## Cs2SrCd2S4 (C2/m)
r2SCAN+rVV10 shifted to the HSE06 gap results
589 nm refractive index for polarization 8° off the c-axis: 2.14
refractive index along the b axis at 589 nm: 2.19
n (λ = 589 nm, E nearly ⊥ bc): 2.21

## AuBiO3 (Pnma)
r2SCAN+rVV10 results
CB effective mass mn* within the layers: 1.0 mₑ
electron DOS effective mass: 2.7 mₑ
effective density of states in the conduction band at room temperature: 1.1e+20 per cm³
energy difference between the first and second conduction bands: 0.00 eV
hole mass: 3.3 mₑ
in-plane hole effective mass: 2.9 mₑ

## ReLiNa4O6 (C2/m)
DFT (r2SCAN) results
Bader partial charge averaged over Na sites: 0.87 e
Bader partial charge averaged over Li sites: 0.91 e
Bader partial charge averaged over Re sites: 3.11 e
Bader partial charge averaged over O sites: -1.25 e

## HgPuS2O8 (C2/m)
r2SCAN+rVV10 results
plasma frequency: 0.53 eV
square root of the mean-square Fermi velocity: 1.24 ×10⁵ m/s
resistivity–mean free path product (ρλ): 237 ×10⁻¹⁶ Ω m²
ħω_p,min: 0.19 eV
highest plasma frequency ωp in any direction: 0.85 eV
ρλ product along the best axis: 96.0 ×10⁻¹⁶ Ω m²

## InCd2Rb2Cl7 (I4/mmm)
r2SCAN+rVV10 results
cell volume per atom: 29 Å³ per atom

## ErCsP4O12 (P2_1/c)
DFT (r2SCAN) results
K0: 68 GPa

## Au4CaGe (Pmma)
DFT (r2SCAN) results
mean Ca Bader volume: 13.0 Å³
mean Au Bader volume: 22.9 Å³
mean Ge Bader volume: 15.3 Å³

## YPu2F8 (C2/m)
DFT (r2SCAN) results
absolute value of the spin moment μS at the Pu site (SOC included): 4.61 Bohr magnetons
net spin magnetisation including spin-orbit coupling: 10.73 μB per formula unit